Computed values

[r²SCAN] La2MnCuAs2O2 in P-4m2: bare intraband plasma frequency ħω_p = 2.15 eV, lowest of the three principal unscreened plasma energies = 0.71 eV, lowest plasmon excitation energy = 1.09 eV, transparency window width above the plasmon energy = 0.61 eV, solar absorptance αs (opaque) = 70 %, visible light transmission (VLT) through a 10 nm film = 53 %